Calculated properties

Within DFT-PBEsol, Pt1 Rh2 V3 (No. 123) is found to have a N(E) within ~0.2 eV of E$_{F}$ of 1.018 states/eV per atom, a shear modulus (VRH average) of 123.7 GPa, an E$_{Hill}$ of 320.6 GPa, a C$_{11}$ of 499.9 GPa, a C$_{12}$ of 108.3 GPa and a C$_{13}$ of 179.1 GPa.
A thin (100)-oriented layer of Ag4 Al3 (approximately 11 Å thick, {211} in cubic notation, with copper replacing the outermost silver) was studied in DFT-PBEsol, where its N(E) within ~0.2 eV of E$_{F}$ equals 0.356 states/eV per atom.
Within DFT (LDA), Ag2 Hg1 Se3 Si1 Te1 (No. 8) is found to have a N(E) within ~0.2 eV of E$_{F}$ of 0.067 states/eV per atom.
The (101) surface of PtAu (P4/nmm) (10.6 Å film) was studied in DFT-PBEsol, where its N(E) within ~0.2 eV of E$_{F}$ equals 0.833 states/eV per atom.